formula & system & theory & remark & result \\
\hline
amorphous indium zinc oxide with an atomic In:Zn ratio of 2:1 & H atom (neighbours Zn at 1.77 Å (which has 4 O), In at 2.02 Å (5 O), In at 2.14 Å (4 O); nearest O at 2.35 and 2.55 Å) at an O vacancy with one H 3.1 Å away (charge 0; as H on metal; the missing O was bonded to 3 In and 1 Zn; the metals nearest to the vacant site are In at 1.8 Å, In at 2.2 Å, In at 2.2 Å, In at 3.4 Å and In at 3.5 Å) & LAK on r2SCAN geometries & not checked against measurements; a learned potential made the glass; the structure isn't a minimum in HSE06; this form is never the stable one in HSE06 & isotropic ¹H hyperfine coupling 104 MHz; principal ¹H hyperfine value (smallest in size) 102 MHz; principal ¹H hyperfine value (middle in size) 104 MHz; principal ¹H hyperfine value (largest in size) 107 MHz \\
low-density non-crystalline InGaZnO$_4$ (mass density 5.53 g/cm³) & H atom (neighbours Ga at 1.66 Å (which has 3 O), In at 2.17 Å (3 O), In at 2.34 Å (5 O); nearest O at 2.54 and 2.73 Å) at an O vacancy holding one H (charge 0; as H on metal; the missing O was bonded to 2 In, 1 Ga and 1 Zn; nearest metals Ga at 1.8 Å, In at 2.0 Å, In at 2.5 Å, Zn at 2.6 Å and In at 3.2 Å) & HSE06 on r2SCAN geometries & not checked against measurements; a learned potential made the glass; this form is never the stable one in HSE06 & isotropic ¹H hyperfine coupling 94 MHz; principal ¹H hyperfine value (smallest in size) 86.0 MHz; principal ¹H hyperfine value (middle in size) 88.0 MHz; principal ¹H hyperfine value (largest in size) 106 MHz \\
amorphous Ga$_2$O$_3$ & H atom (neighbours Ga at 1.66 Å (which has 4 O), Ga at 2.15 Å (4 O); nearest O at 2.47 and 2.52 Å) at an O vacancy holding one H (charge 0; as H on metal; the missing O was bonded to 3 Ga; nearest metals Ga at 2.0 Å, Ga at 2.1 Å, Ga at 2.1 Å, Ga at 3.0 Å and Ga at 3.2 Å) & LAK on r2SCAN geometries & not checked against measurements; a learned potential made the glass; this form is never the stable one in HSE06 & isotropic ¹H hyperfine coupling 2.6 MHz; principal ¹H hyperfine value (smallest in size) 1.2 MHz; principal ¹H hyperfine value (middle in size) 1.5 MHz; principal ¹H hyperfine value (largest in size) 5.2 MHz \\
amorphous gallium zinc oxide with an atomic Ga:Zn ratio of 5:1 & H atom (neighbours Ga at 1.74 Å (which has 4 O), Zn at 1.74 Å (3 O); nearest O at 2.52 and 2.54 Å) at an O vacancy holding one H (charge 0; as H on metal; the missing O was bonded to 2 Ga and 2 Zn; nearest metals Zn at 1.8 Å, Ga at 1.9 Å, Ga at 2.0 Å, Zn at 2.2 Å and Ga at 3.3 Å) & r²SCAN & not checked against measurements; a learned potential made the glass; it may ionize in a larger cell; this form is never the stable one in HSE06 & isotropic ¹H hyperfine coupling 112 MHz; principal ¹H hyperfine value (smallest in size) 105 MHz; principal ¹H hyperfine value (middle in size) 108 MHz; principal ¹H hyperfine value (largest in size) 121 MHz \\
amorphous In$_2$O$_3$ & H atom (neighbours In at 1.86 Å (which has 5 O), In at 1.93 Å (5 O); nearest O at 2.47 and 2.51 Å) at an O vacancy with one H 3.3 Å away (charge 0; as H on metal; the missing O was bonded to 3 In; the metals nearest to the vacant site are In at 1.6 Å, In at 2.1 Å, In at 2.4 Å, In at 3.1 Å and In at 3.8 Å) & HSE06 on r2SCAN geometries & not checked against measurements; a learned potential made the glass; this form is never the stable one in HSE06 & isotropic ¹H hyperfine coupling 10.1 MHz; principal ¹H hyperfine value (smallest in size) 9.1 MHz; principal ¹H hyperfine value (middle in size) 9.4 MHz; principal ¹H hyperfine value (largest in size) 12.0 MHz \\
amorphous gallium zinc oxide with an atomic Ga:Zn ratio of 1:1 & H atom (neighbours Ga at 1.63 Å (which has 3 O), Ga at 2.03 Å (3 O); nearest O at 2.85 and 2.93 Å) at an O vacancy holding one H (charge 0; as H on metal; the missing O was bonded to 3 Ga; nearest metals Ga at 1.9 Å, Ga at 2.0 Å, Ga at 2.4 Å, Zn at 2.9 Å and Zn at 3.4 Å) & r²SCAN & not checked against measurements; a learned potential made the glass; it may ionize in a larger cell; this form is never the stable one in HSE06 & isotropic ¹H hyperfine coupling -29.2 MHz; principal ¹H hyperfine value (smallest in size) 0.1 MHz; principal ¹H hyperfine value (middle in size) -43.8 MHz; principal ¹H hyperfine value (largest in size) -44.0 MHz \\
a-InGaZnO (In:Ga:Zn = 2:1:1) & H atom (neighbours In at 1.78 Å (which has 3 O), In at 2.12 Å (5 O); nearest O at 2.61 and 2.70 Å) at an O vacancy with one H 2.3 Å away (charge 0; as H on metal; the missing O was bonded to 4 In; the metals nearest to the vacant site are In at 1.9 Å, In at 2.3 Å, In at 2.6 Å, In at 2.8 Å and In at 3.5 Å) & LAK on r2SCAN geometries & not checked against measurements; a learned potential made the glass; this form is never the stable one in HSE06 & isotropic ¹H hyperfine coupling 40.4 MHz; principal ¹H hyperfine value (smallest in size) 38.7 MHz; principal ¹H hyperfine value (middle in size) 39.0 MHz; principal ¹H hyperfine value (largest in size) 43.4 MHz \\
amorphous indium zinc oxide with an atomic In:Zn ratio of 1:2 & H that isn't a hydroxyl's at an O vacancy holding one H (charge 0; with one electron trapped on metals) & r²SCAN & not checked against measurements; a learned potential made the glass; such forms are almost never the stable ones; most sites may ionize in a larger cell & isotropic ¹H hyperfine coupling (mean over 9 sites) 34 MHz; isotropic ¹H hyperfine coupling (lowest of 9 sites) 9.0 MHz; isotropic ¹H hyperfine coupling (highest of 9 sites) 138 MHz; scatter (1σ) of the isotropic ¹H hyperfine coupling (over 9 sites) 40 MHz \\